Computed values

Calculations on a (1 0 0) slab of K2MgNb2O4F6 [Fmm2] with r2SCAN+rVV10 yield a semilocal ionisation energy of 8.30 eV and a semilocal electron affinity of 5.79 eV.
With DFT-r2SCAN, we obtain for a (0 1 0) slab of fergusonite-type neodymium tantalate (against: SiC) (remark: 4f levels left out) a semilocal ionisation energy of 7.41 eV and a semilocal electron affinity of 2.82 eV.
With r2SCAN+rVV10, we obtain for a (11-20) slab of ZnHfN2 [P3m1] (atoms: as cut, against: water) a semilocal ionisation energy of 4.75 eV and a semilocal electron affinity of 2.13 eV.
With r2SCAN+rVV10, we obtain for a (0 0 1) slab of Ti6Sn4W3MoO32 [P1] (remark: from the mean of two unlike faces) a semilocal ionisation energy of 8.92 eV and a semilocal electron affinity of 6.92 eV.
With DFT-r2SCAN, we obtain for a (0 1 0) slab of SrAlGeN3 [Cc] a semilocal ionisation energy of 4.61 eV and a semilocal electron affinity of 1.12 eV.
With r2SCAN+rVV10, we obtain for the (001) surface of Cd4AuAl(BF4)4F12 [P-1] a semilocal ionisation energy of 11.00 eV and a semilocal electron affinity of 9.07 eV.
Calculations on a (1 1 0) slab of Pb2Ac2O7 [Fd-3m] (against: TiO2) with r2SCAN+rVV10 yield a semilocal ionisation energy of 4.95 eV and a semilocal electron affinity of 3.81 eV.
Calculations on a (0001) slab of GaSn3I5BrCl3 [P-3] with r2SCAN+rVV10 yield a semilocal ionisation energy of 7.21 eV and a semilocal electron affinity of 4.99 eV.
Calculations on a (0 1 0) slab of SbO(AsO4) [P212121] with r2SCAN+rVV10 yield a semilocal ionisation energy of 9.78 eV and a semilocal electron affinity of 6.87 eV.
With r2SCAN+rVV10, we obtain for a (0001) slab of Rb2WSb6O18(IO3)2 [P-3m1] a semilocal ionisation energy of 4.97 eV and a semilocal electron affinity of 1.98 eV.
With DFT-r2SCAN, we obtain for a (0001) slab of ilmenite-type magnesium metagermanate a semilocal ionisation energy of 5.91 eV and a semilocal electron affinity of 1.06 eV.
Calculations on a (1 0 0) slab of InO(OH) (indium oxyhydroxide) [Pmn21] with r2SCAN+rVV10 yield a semilocal ionisation energy of 6.60 eV and a semilocal electron affinity of 3.93 eV.
Calculations on a (1 1 0) slab of Li2TeO4 (lithium tellurate) [Pbcn] with r2SCAN+rVV10 yield a semilocal ionisation energy of 7.38 eV and a semilocal electron affinity of 4.31 eV.
Calculations on a (0001) slab of CsBiMgTeO6 [P312] (atoms: as cut) with r2SCAN+rVV10 yield a semilocal ionisation energy of 2.57 eV and a semilocal electron affinity of -0.71 eV.
Calculations on a (1 0 0) slab of CaSi2O5 [P21/c] (atoms: as cut) with r2SCAN+rVV10 yield a semilocal ionisation energy of 2.52 eV and a semilocal electron affinity of -3.14 eV.
With DFT-r2SCAN, we obtain for a (0 1 0) slab of NdSm2Ta3O12 [C2/c] (against: SiC) (remark: 4f levels left out) a semilocal ionisation energy of 7.52 eV and a semilocal electron affinity of 2.93 eV.
Calculations on the (001) surface of K2Ba2MgHf2O5F6 [P4/nmm] (against: CdTe) with r2SCAN+rVV10 yield a semilocal ionisation energy of 4.07 eV and a semilocal electron affinity of -0.12 eV.
With r2SCAN+rVV10, we obtain for a (0 0 1) slab of LiIn2AsTe2 [I-4m2] (against: TiO2) a semilocal ionisation energy of 4.41 eV and a semilocal electron affinity of 3.40 eV.
With r2SCAN+rVV10, we obtain for a (0 0 1) slab of ZrMo2O8 (zirconium molybdate) [C2] a semilocal ionisation energy of 8.74 eV and a semilocal electron affinity of 6.94 eV.
Calculations on a (1 1 0) slab of CdAu2O4 [I41/a] with r2SCAN+rVV10 (remark: a learned potential puts a cut that couldn't be used 0.17 J/m² lower) yield a semilocal ionisation energy of 6.34 eV and a semilocal electron affinity of 4.61 eV.
With DFT-r2SCAN, we obtain for a (0 0 1) slab of BaSi2O2N2 [Pbcn] a semilocal ionisation energy of 4.82 eV and a semilocal electron affinity of 1.31 eV.
With DFT-r2SCAN, we obtain for a (1 0 2) slab of Li2Ba4OF8 [P4/mmm] (remark: the crystal distorts in a learned potential) a semilocal ionisation energy of 3.46 eV and a semilocal electron affinity of 0.21 eV.
Calculations on the (110) surface of HfRe2N6 [Pbcn] with r2SCAN+rVV10 (remark: about 1.6 eV more on a face of like energy) yield a semilocal ionisation energy of 6.48 eV and a semilocal electron affinity of 5.10 eV.
With r2SCAN+U+rVV10, we obtain for a (01-12) slab of TiV(PO4)3 [R-3] a semilocal ionisation energy of 9.31 eV and a semilocal electron affinity of 7.46 eV.